| compound | symmetry | case | theory | remark | result |
|---|---|---|---|---|---|
| AlP | #216 | (100) cleavage, fracture surfaces ending in Al and P layers respectively, originally 1.37 Å apart | r²SCAN+rVV10 on r²SCAN geometries | not checked against measurements | critical stress σ<sub>c</sub> for rigid cleavage, estimated at the r²SCAN peak-stress opening 35.3 GPa |
| CdS | #216 | (111) cleavage, fracture surfaces ending in Cd and S layers respectively, originally 2.54 Å apart | r2SCAN | not checked against measurements | ideal cleavage strength (rigid separation) 12.6 GPa; crack opening at the maximum of the traction–separation curve 0.6 angstrom |